Computed values

double perovskite Cs2NaSbCl6 [Fm-3m], neutral Na interstitial, 30-atom cell / DFT (PBEsol) / total magnetic moment per cell 1 Bohr magnetons / maximum site-projected spin moment 0.353 Bohr magnetons
CaV2O5 [P21/m], Ba substituting for Ca, 1 in 4 / DFT (r2SCAN) / total magnetic moment per cell 0.000 Bohr magnetons / maximum site-projected spin moment 0.771 Bohr magnetons
Li2Ti6O13 [C2/m], Ta dopant on a Ti site (TaTi) (site 2 of 3), 1 in 12 / r2SCAN+D3(BJ)-ATM / total magnetic moment per cell 1 Bohr magnetons / maximum site-projected spin moment 0.209 Bohr magnetons
alpha-CaB2H8 [Fddd], neutral H vacancy (site 1 of 2), 44-atom cell / DFT (r2SCAN) / total magnetic moment per cell 1 Bohr magnetons
In2Ga3PSb4 [Cm], neutral vacant In site (VIn) (site 1 of 2), 30-atom cell / r2SCANh (remark: doubtful: the moment doesn't fit the electron count, so bands are partly filled on this k-mesh) / total magnetic moment per cell 1.5 Bohr magnetons / maximum site-projected spin moment 0.103 Bohr magnetons
K2CoF2Br2 [C2/m], Cl substituting for Br, 12.5% Cl / DFT (r2SCAN) / total magnetic moment per cell 12 Bohr magnetons / maximum site-projected spin moment 2.675 Bohr magnetons
Mg2HgSe3 [Cc], Tl dopant on a Hg site (TlHg), 1 in 6 / optB86b-vdW (remark: doubtful) / total magnetic moment per cell 0.498 Bohr magnetons / maximum site-projected spin moment 0.093 Bohr magnetons
VSbO5 [C2/c], neutral vacant vanadium site (Va_V), 28-atom cell / DFT (r2SCAN) / total magnetic moment per cell 3 Bohr magnetons / maximum site-projected spin moment 0.831 Bohr magnetons